First-principles data

compound  symmetry  theory  cell volume per atom [Å^3/atom]
Ti<sub>2</sub>CsSe<sub>2</sub>  I4/mmm, No. 139  r2SCAN  26
BaMnS<sub>2</sub>O<sub>8</sub>  P321, No. 150  r2SCAN  14
MnVN2  P4/mmm  r2SCAN  9
Bi<sub>3</sub>La<sub>5</sub>I  P6<sub>3</sub>/mcm, No. 193  PBE  33
BaTaNbO6  P-31m  PBE  16
ScHO  F-43m, No. 216  r²SCAN+rVV10  10
La4O4Te3  Amm2  HSE06  23
AlB<sub>3</sub>O<sub>6</sub>  P-1, No. 2  r2SCAN  10